First-principles data

LaYTi2O5S2 (I4mm) | r2SCAN | bulk modulus 133 GPa
VP4 (C2/c) | time-dependent r2SCAN | main peak of electron energy loss by TDDFT 20.6 eV